{"formula": "K5CuSb2", "sg": "R-3m, #166", "xc": "r²SCAN+SOC", "remark": "The undoped crystal's own electrons and holes change the coefficient by 10 μV/K or more up to 10¹⁸ per cm³ at 900 K, and the second set's often at heavier doping and lower temperature too. Those values hang on the gap, and on giving electrons and holes the same relaxation time. r2SCAN usually makes a gap too narrow. HSE06 gives these bands a gap of 1.34 eV", "undoped carriers of each sign (600 K) [per cm³]": 3.2e+14}